Simulation summary

LDA predicts that MoNb3W4 [I4/mmm] (I4/mmm ordered phase, 50% dissimilar pairs) (remark: doubtful: it includes the strain energy of another functional's geometry) has an energy relative to the P4/mmm order of -1.923 meV/atom.
vdW-DF2 gives AlMg6Zn [Amm2] (remark: doubtful: it includes the strain energy of another functional's geometry) an energy relative to the P4/mmm order of 0.128 meV/atom.
GAM gives MgZrGa6 [Cm] (remark: doubtful: it includes the strain energy of another functional's geometry) an energy relative to the P4/mmm order of 0.997 meV/atom.
rSCAN predicts that Mo2NbTa3 [I4/mmm] (I4/mmm ordered phase, 67% dissimilar pairs) (remark: doubtful: it includes the strain energy of another functional's geometry) has an energy relative to the P4/mmm order of 11.75 meV/atom.
LDA gives CaS2Sn [Imma] (remark: doubtful: it includes the strain energy of another functional's geometry) an energy relative to the P4/mmm order of 26.41 meV/atom.
vdW-DF-C09 gives CdPb3S4 [I4/mmm] (remark: doubtful: it includes the strain energy of another functional's geometry) an energy relative to the P4/mmm order of 1.884 meV/atom.
PET-MAD-S 1.6+D3(BJ) (machine-learned potential) gives CsFrH2Pt [P4/nmm] an energy relative to the P4/mmm order of 2.176 meV/atom.
BEEF-vdW gives YHfPt6 [Amm2] (remark: doubtful: it includes the strain energy of another functional's geometry) an energy relative to the P4/mmm order of 3.573 meV/atom.
MS-PBEl gives HfMn3Ta2 [I4/mmm] (I4/mmm ordered phase, 67% dissimilar pairs) (remark: doubtful: it includes the strain energy of another functional's geometry) an energy relative to the P4/mmm order of 4.750 meV/atom.
r2SCAN gives Co2RhSc3 [I4/mmm] (I4/mmm ordered phase, 56% dissimilar pairs) (remark: doubtful: it includes the strain energy of another functional's geometry) an energy relative to the P4/mmm order of -32.73 meV/atom.
PET-OMAD-S (machine-learned potential) predicts that CdHgSe2 [R-3m] has an energy relative to the P4/mmm order of 13.36 meV/atom.
LDA predicts that Cu6GeMg [Amm2] (remark: doubtful: it includes the strain energy of another functional's geometry) has an energy relative to the P4/mmm order of 2.945 meV/atom.